Computed values

Calculations on the gas-phase dissociative electron attachment e⁻ + Sb(OEt)2 → Sb(OEt)⁻ + OEt with ωB97M-V//ωB97X-D3(BJ) (remark: not checked against measurements; a structure keeps a stray imaginary mode) yield a minimum energy thermochemically required for the reaction at 0 K of 1.62 eV.
Calculations on the gas-phase dissociative ionization e⁻ + LaCl3(SMe2) → LaCl2(SMe2)⁺ + Cl + 2 e⁻ with ωB97M-V//ωB97X-D3(BJ) (remark: not checked against measurements) yield a minimum energy thermochemically required for the reaction at 0 K of 10.65 eV.
Calculations on the gas-phase dissociative ionization e⁻ + WF6(SMe2) → WF6 + Me2S⁺ + 2 e⁻ with PBE0-D3(BJ)//ωB97X-D3(BJ) (remark: not checked against measurements) yield a minimum energy thermochemically required for the reaction at 0 K of 8.61 eV.
With r2SCAN-D4//ωB97X-D3(BJ), we obtain for Rh(OH)⁺ formation from gas-phase RhCl(OH) (e⁻ + RhCl(OH) → Rh(OH)⁺ + Cl + 2e⁻) (remark: not checked against measurements; a ground state's spin is unsure) a minimum energy thermochemically required for the reaction at 0 K of 11.95 eV.
With CCSD(T)//ωB97X-D3(BJ), we obtain for the polar dissociation of an isolated LaI3 molecule to LaI2⁺ and I⁻ by electron impact (remark: not checked against measurements) a minimum energy thermochemically required for the reaction at 0 K of 6.84 eV.
Calculations on the gas-phase dissociative ionization e⁻ + Sn(acac)2 → Sn(acac) + acac⁺ (rearranged) + 2 e⁻ (acac: acetylacetonato) with B2GP-PLYP-D3(BJ)//ωB97X-D3(BJ) (remark: not checked against measurements) yield a minimum energy thermochemically required for the reaction at 0 K of 12.05 eV.
With PBE0-D3(BJ)//ωB97X-D3(BJ), we obtain for the reaction CH2CN(g) + e⁻ → CN⁻(g) + CH2(g) (parent molecule: cyanomethyl radical) (remark: not checked against measurements) a minimum energy thermochemically required for the reaction at 0 K of 2.24 eV.
Calculations on the gas-phase dissociative electron attachment e⁻ + BMe2(OSiH3) → BMe2⁻ + SiH3O with r2SCAN-D4//ωB97X-D3(BJ) (remark: not checked against measurements) yield a minimum energy thermochemically required for the reaction at 0 K of 6.23 eV.
With PBE0-D3(BJ)//ωB97X-D3(BJ), we obtain for electron-impact ion-pair formation from gas-phase (SiF3)2O producing SiF3O⁻ and SiF3⁺ (parent molecule: hexafluorodisiloxane) (remark: not checked against measurements) a minimum energy thermochemically required for the reaction at 0 K of 11.12 eV.
Calculations on the gas-phase dissociative ionization e⁻ + AsH(tBu) → AsH⁺ + tBu + 2 e⁻ with CCSD(T)//ωB97X-D3(BJ) (remark: not checked against measurements) yield a minimum energy thermochemically required for the reaction at 0 K of 11.76 eV.
With r2SCAN-D4//ωB97X-D3(BJ), we obtain for the polar dissociation of an isolated CH3CHF molecule to CH3CF⁺ and H⁻ by electron impact (parent molecule: 1-fluoroethyl radical) (remark: not checked against measurements) a minimum energy thermochemically required for the reaction at 0 K of 11.91 eV.
With ωB97M-V//ωB97X-D3(BJ), we obtain for the gas-phase dissociative electron attachment e⁻ + HfCp2Br2 → HfCp2Br + Br⁻ (remark: not checked against measurements) a minimum energy thermochemically required for the reaction at 0 K of 0.67 eV.
With r2SCAN-D4//ωB97X-D3(BJ), we obtain for the gas-phase dissociative ionization e⁻ + InMeBr2 → InBr2⁺ + CH3 + 2 e⁻ (remark: not checked against measurements) a minimum energy thermochemically required for the reaction at 0 K of 10.25 eV.
Calculations on the gas-phase dissociative electron attachment e⁻ + GeHMeCl → GeHCl⁻ + CH3 with ωB97M-V//ωB97X-D3(BJ) (remark: not checked against measurements) yield a minimum energy thermochemically required for the reaction at 0 K of 0.47 eV.
With PBE0-D3(BJ)//ωB97X-D3(BJ), we obtain for the gas-phase dissociative electron attachment e⁻ + MoCpCl(CO)3 → MoCp(CO)3⁻ + Cl (remark: not checked against measurements) a minimum energy thermochemically required for the reaction at 0 K of 0.58 eV.
With ωB97M-V//ωB97X-D3(BJ), we obtain for the gas-phase ion-pair formation e⁻ + Sc(OMe)3 → Sc(OMe)2⁺ + OCH3⁻ + e⁻ (remark: not checked against measurements) a minimum energy thermochemically required for the reaction at 0 K of 9.05 eV.